First-principles data

* ordered In₀.₇₅Ga₀.₂₅Se₀.₃₇₅S₀.₆₂₅, isolated sheet: GGA-PBEsol energy of mixing from In3GaSe4 and In3GaS4 as such sheets -1.955 meV/atom